Formula & Space group & Case & observed & Theory & Result \\
\hline
SnPbTe₂ & - & (110) film, about 10 Å thick ({100} on the underlying cubic axes) & - & r2SCAN & calculated smallest direct gap 0.333 eV \\
Sn4TeS3Se4 & P3m1 & sheet, 1 layer & - & PBE+D3(BJ) & mean electron mass 0.32 electron masses \\
TiSnAs2Te2 & Imm2 & (100) surface, 7.3 Å film & - & PET-OMAD-S (machine-learned potential) & surface energy 0.33 J/m² \\
AlInN₂ & P3m1, No. 156 & - & - & PBE & energy of formation -0.50 eV per atom \\
wakefieldite (yttrium orthovanadate) & - & - & - & PBEsol & energy of formation -3.06 eV per atom \\
VMoS₃Se & P3m1, No. 156 & neutral sulfur vacancy (Vac_S) (site 3 of 3), 24-atom cell, from the pure elements & - & PBE+D3(BJ) & defect formation energy 3.35 eV \\
PdPtGeSi & Pmn2₁, No. 31 & (100) face, 3.6 Å film & - & PBEsol & work function 4.83 eV \\
Al₂AsSb & P3m1, No. 156 & - & - & HSE06 & calculated smallest direct gap 1.013 eV \\
α-cesium chloride & - & (110) face, 5.7 Å film & CsCl (Pm-3m): ionisation energy 7.71 eV (photoelectric threshold) & PBE & ionization potential 5.12 eV \\
GeSi₂N₄ & Cc, No. 9 & - & - & HSE06+D3(BJ) & calculated widest gap near the Fermi level 4.792 eV; calculated gap between filled and empty levels 4.792 eV \\
chalcopyrite CdSnAs2 & I-42d & - & a = 6.089, c = 11.925 Å (chalcopyrite, 298 K) & r2SCAN & lattice constant a 6.157 Å; lattice constant c 12.00 Å \\
orthorhombic chromium monoboride & - & (001) face, 8.7 Å film & - & r2SCAN & net moment 0.25 μB per atom \\
magnesium acetylide (MgC₂) & I4/mmm, No. 139 & (001) face, 11.2 Å film & - & r2SCAN & electron affinity 4.38 eV \\
1T-Nb₂CS₂ & - & sheet, 1 layer & - & PBE+D3(BJ) & energy of formation -0.96 eV per atom \\
SnSi₂Ge₃ & I4̄m2, No. 119 & (100) face, 6.1 Å film, hydrogen-capped & - & PBE & electron affinity 3.44 eV \\
thortveitite-type Cd2As2O7 & C2/m & (110) surface, 5.5 Å film & - & MACE-MPA-0 (machine-learned potential) & surface energy 0.45 J/m² \\